Calculated properties

We ran r²SCAN+rVV10 on a (101̄0) slab of Ba1 La2 Se3 (P3̄m1) (3.8 Å film) and found that its surface energy is 1.2 J/m².
We ran PBEsol on a (100) slab of Al1 Zn1 Zr2 (I4/mmm) (8.6 Å film) and found that its surface energy is 1.7 J/m².
We ran r²SCAN on a (100) slab of Ni1 Pd2 (I4/mmm) (5.4 Å film) and found that its surface energy is 1.8 J/m².
We ran HSE06 on the (010) surface of Sc3As2S (Immm) (10.7 Å film) (remark: doubtful: it includes the strain energy of another functional's geometry) and found that its surface energy is 0.6 J/m².